r2SCAN+D3(BJ) predicts that Ca1 Cd1 Cl2 F2 in #10 has a mean distance from Cd to its 7 nearest neighbours of 2.493 Å and a mean distance from Ca to its 7 nearest neighbours of 2.501 Å.